First-principles data

According to DFT (PBEsol), Sr2RuPbO6 [P4/mmm] has a density of 6.975 g/cm³, a mean distance to the nearest neighbour of 2.159 Å, a lattice constant a of 4.084 Å, a lattice constant c of 8.271 Å and a mean distance from the Pb site to its 6 nearest neighbours of 2.098 Å. At the DFT (PBEsol) level, Sr$_{2}$PbO$_{4}$ [Cmce] shows a density of 6.598 g/cm³, a mean distance to the nearest neighbour of 2.218 Å, a lattice constant a of 5.908 Å, a lattice constant b of 12.41 Å, a lattice constant c of 6.131 Å and a mean distance from the Pb site to its 6 nearest neighbours of 2.166 Å. According to DFT (PBEsol), MoRu$_{2}$Co [Cmcm] has a density of 11.49 g/cm³, a mean distance to the nearest neighbour of 2.598 Å, a lattice constant a of 5.325 Å, a lattice constant b of 9.150 Å, a lattice constant c of 4.234 Å and a mean distance from the Ru site to its 12 nearest neighbours of 2.633 Å. According to r2SCAN+rVV10, ordered SnZnTe$_{0.75}$Se$_{1.25}$ [Cm] has a density of 5.536 g/cm³, a mean distance to the nearest neighbour of 2.698 Å, a lattice constant a of 25.23 Å, a lattice constant b of 6.081 Å, a lattice constant c of 6.101 Å and a β of the conventional cell of 104.0 °.